First-principles data

Within HSE06 on r²SCAN geometries, the recoil ejection of AlF from the surface of AlN(0001) with θ(F) = 3/4 ML, 1 ML being one per top Al (center-of-mass impulse on AlF along the outward normal, with its Al atom 1.67 Å below the highest atom and 3 Al-N bonds to the substrate, cell area 1.00 nm², T = 0 K) (remark: not checked against measurements) is found to have a single-point removal energy of neutral AlF with no geometry optimization of 9.42 eV. Within RPBE on r²SCAN geometries, the recoil ejection of H from the surface of Si0.5Ge0.5(100)-(2×1), with one H on each dimer atom, then modified (added O: 19.6 per nm²) (kick along the outward normal to the H atom, which has 1 H-O bond to the surface and lies 0.63 Å below the highest atom, 1.22 nm² cell at 0 K) (remark: not checked against measurements) is found to have a frozen-geometry removal energy E_rem of neutral H of 4.83 eV.